DFT results

Crystal  System  Theory  Remark  Result
TiN(111) with a full layer of O in the places of the next N, and H on one O in three, carrying the product of O-H* + WF₆ → O-WF₅* + HF  reaction WF5* + H2 → WHF4* + HF, lateral cell area: 0.93 nm²  optB88-vdW//r²SCAN+rVV10  not checked against measurements  activation barrier (from the adsorbed state) 1.99 eV; transition-state energy (relative to the separated reactants) 1.86 eV; reaction energy (from the separated reactants to the adsorbed products) 1.29 eV; reaction energy (from the separated reactants to the separated products) 1.41 eV; desorption energy of the gaseous product 0.12 eV
pristine Cu(111)  tricarbonyl(trimethylenemethane)ruthenium adsorbed, lateral cell area: 0.88 nm²  r²SCAN+rVV10  a lower, reacted state exists  change in the cell's dipole moment on adsorption (positive if its positive end points outward) 0.49 e Å; change in work function on adsorption -1.00 eV; zero-point correction to the adsorption energy -0.02 eV; harmonic entropy of adsorption (250 °C, 1 bar) -200 J/(mol K)
amorphous HfO2 with 6.7 OH per nm²  reaction O-H* + HfCp(NMe2)3 → O-Hf(C5H5)(NMe2)2* + HNMe2 (HfCp(NMe2)3 = (cyclopentadienyl)tris(dimethylamido)hafnium) at a full inhibitor layer of acetic acid (bound by AcOH + OH* → C2H3O2* + H2O; 6.7 per nm²), less one molecule per cell,, 1.19 nm² cell  r²SCAN+rVV10  not checked against measurements; a surface atom is drawn up, over an unknown barrier; from a constrained structure, not a true saddle; one patch of a glass that a learned potential made; the inhibitors move aside, over an unknown barrier; the top may be a constrained point on the way into the layer  transition-state energy (relative to the separated reactants) 1.23 eV; shift of the transition-state energy by the inhibitor (inhibited less uninhibited surface, each at its best site) 2.96 eV
pristine Ru(0001)  reaction HfCp(NMe2)3 → Hf(C5H5)(NMe2)2* + NMe2* (HfCp(NMe2)3 = (cyclopentadienyl)tris(dimethylamido)hafnium) at a full inhibitor layer of 1-octanethiol (bound by OctSH → C8H17S* + ½ H2; 5.7 per nm²), less one molecule per cell,, 1.57 nm² periodic slab, gas held at 10 Pa  transition-state theory on rev-vdW-DF2//r²SCAN+rVV10  not checked against measurements; from a constrained structure, not a true saddle; the final products' energy is unknown; the inhibitors move aside, over an unknown barrier; the reference layer relaxed to a lower form; with estimated vibrations  log10 of the net rate per site in s⁻¹, ignoring competing reactions (150 °C) -71.9; log10 of the net rate per site in s⁻¹, ignoring competing reactions (250 °C) -59.5; log10 of the net rate per site in s⁻¹, ignoring competing reactions (350 °C) -51.0